Simulation summary

CCSD(T)//ωB97X-D3(BJ) predicts that the gas-phase dissociative electron attachment e⁻ + Al(O)Me → AlO + CH3⁻ (remark: not checked against measurements) has a reaction threshold energy from thermochemistry at 0 K of 3.07 eV.